{"compound": "W4Mo4Cr", "space_group": "Fmmm, no. 69", "system": "(010) surface plane, 4.7 Å thick", "method": "PBEsol", "E_surf [J m-2]": 3.70}
{"compound": "RuIr4", "space_group": "I4/m", "system": "(100) surface, 12.1 Å film", "method": "r2SCAN", "E_surf [J m-2]": 3.55}
{"compound": "Ni2AgSn", "space_group": "Ama2, no. 40", "system": "(100) surface plane, 8.8 Å thick", "method": "WC", "remark": "doubtful: it includes the strain energy of another functional's geometry", "E_surf [J m-2]": 1.30}
{"compound": "RuRhAl2", "space_group": "Fm-3m", "system": "(110) surface, 6.3 Å film", "method": "r2SCAN", "E_surf [J m-2]": 2.44}
{"compound": "CsVI3", "space_group": "P63/mmc, no. 194", "system": "(10-10) surface plane, 6.9 Å thick", "method": "PBEsol", "remark": "not the ground state", "E_surf [J m-2]": 0.08}
{"compound": "KGdTe2", "space_group": "R-3m, no. 166", "system": "(10-10) surface plane, 7.7 Å thick", "method": "HSE06", "remark": "doubtful: it includes the strain energy of another functional's geometry", "E_surf [J m-2]": 0.60}
{"compound": "AgCuNiSn", "space_group": "P21/m, no. 11", "system": "(010) surface plane, 8.6 Å thick", "method": "HSE06", "remark": "doubtful: it includes the strain energy of another functional's geometry", "E_surf [J m-2]": 0.98}
{"compound": "β-ZnMoO4", "system": "(001) surface plane, 4.9 Å thick", "method": "PBEsol", "E_surf [J m-2]": 0.50}
{"compound": "Y2ScGa6", "space_group": "P6/mmm", "system": "(10-10) surface, 19.0 Å film", "method": "HSE06", "remark": "doubtful: it includes the strain energy of another functional's geometry", "E_surf [J m-2]": 1.11}
{"compound": "NaCdAs", "space_group": "F-43m", "system": "(110) surface, 9.2 Å film", "method": "PBEsol", "E_surf [J m-2]": 0.38}
{"compound": "HfGe", "space_group": "Fm-3m, no. 225", "system": "(001) surface plane, 21.5 Å thick", "method": "PBEsol", "E_surf [J m-2]": 1.06}
{"compound": "rutile VO2", "space_group": "P42/mnm, no. 136", "system": "(110) surface plane, 12.8 Å thick", "method": "LDA", "remark": "doubtful: it includes the strain energy of another functional's geometry", "E_surf [J m-2]": 0.73}
{"compound": "MoNi5", "space_group": "P-62m", "system": "(10-10) surface, 15.1 Å film", "method": "r2SCAN", "E_surf [J m-2]": 2.67}
{"compound": "K2Ag2GeSe4", "space_group": "Fddd, no. 70", "system": "(010) surface plane, 13.7 Å thick", "method": "SG4", "remark": "doubtful: it includes the strain energy of another functional's geometry", "E_surf [J m-2]": 0.20}
{"compound": "InP", "space_group": "P42/mnm, no. 136", "system": "(100) surface plane, 17.9 Å thick", "method": "Vashishta (force field)", "E_surf [J m-2]": 0.32, "expt.": "InP (F-43m): surface energy = 0.86 J/m² ((110) face, fracture surface energy)"}
{"compound": "NbV2C2", "space_group": "R-3m, no. 166", "system": "(11-20) surface plane, 6.0 Å thick", "method": "HSE03", "remark": "doubtful: it includes the strain energy of another functional's geometry", "E_surf [J m-2]": 3.41}
{"compound": "Ta2SnSe4", "space_group": "Imm2, no. 44", "system": "(100) surface plane, 5.1 Å thick", "method": "HSE06", "remark": "doubtful: it includes the strain energy of another functional's geometry", "E_surf [J m-2]": 0.77}
{"compound": "TaWMo2", "space_group": "Imm2, no. 44", "system": "(010) surface plane, 9.0 Å thick", "method": "r2SCAN", "E_surf [J m-2]": 3.12}
{"compound": "MgRuGa", "space_group": "Amm2, no. 38", "system": "(100) surface plane, 10.5 Å thick", "method": "PET-MAD-S 1.6 (machine-learned potential)", "E_surf [J m-2]": 1.47}
{"compound": "MoIr", "space_group": "P4/mmm", "system": "(110) surface, 9.7 Å film", "method": "LDA", "remark": "doubtful: it includes the strain energy of another functional's geometry", "E_surf [J m-2]": 3.67}
{"compound": "CdSnO3", "space_group": "R3c, no. 161", "system": "(11-20) surface plane, 11.1 Å thick", "method": "PBEsol", "E_surf [J m-2]": 1.20}
{"compound": "LiAuS2", "space_group": "C2/m, no. 12", "system": "(010) surface plane, 12.4 Å thick", "method": "SCAN", "remark": "doubtful: it includes the strain energy of another functional's geometry", "E_surf [J m-2]": 1.12}
{"compound": "Cs2SnCl2At2", "space_group": "I4/mmm", "system": "(100) surface, 11.1 Å film", "method": "r2SCAN", "E_surf [J m-2]": 0.14}
{"compound": "MnCo4Ni8", "space_group": "C2/m, no. 12", "system": "(100) surface plane, 11.7 Å thick", "method": "PET-OMat-S (machine-learned potential)", "E_surf [J m-2]": 2.59}
{"compound": "Ag2GeO3", "space_group": "Cmc21, no. 36", "system": "(100) surface plane, 9.7 Å thick", "method": "PBEsol", "E_surf [J m-2]": 0.22}
{"compound": "Sc3Rh2Pt", "space_group": "P4/mmm, no. 123", "system": "(110) surface plane, 9.1 Å thick", "method": "r2SCAN", "E_surf [J m-2]": 1.57}
{"compound": "Cd2ZnS2Te", "space_group": "Imm2, no. 44", "system": "(010) surface plane, 4.2 Å thick", "method": "SG4", "remark": "doubtful: it includes the strain energy of another functional's geometry", "E_surf [J m-2]": 0.27}
{"compound": "MoCoNi2", "space_group": "Cmcm, no. 63", "system": "(001) surface plane, 8.3 Å thick", "method": "MACE-MPA-0 (machine-learned potential)", "E_surf [J m-2]": 2.39}
{"compound": "YHfN2", "space_group": "R-3m, no. 166", "system": "(11-20) surface plane, 6.5 Å thick", "method": "r2SCAN", "E_surf [J m-2]": 2.57}
{"compound": "La5Ag4", "space_group": "C2/m, no. 12", "system": "(010) surface plane, 6.0 Å thick", "method": "PBEsol", "E_surf [J m-2]": 0.90}
{"compound": "TaV5W4", "space_group": "P4/mmm, no. 123", "system": "(101) surface plane, 9.0 Å thick", "method": "PET-MAD-S 1.6 (machine-learned potential)", "E_surf [J m-2]": 3.55}
{"compound": "Pt3AuSb8", "space_group": "R-3, no. 148", "system": "(0001) surface plane, 11.3 Å thick", "method": "PBEsol", "E_surf [J m-2]": 1.22}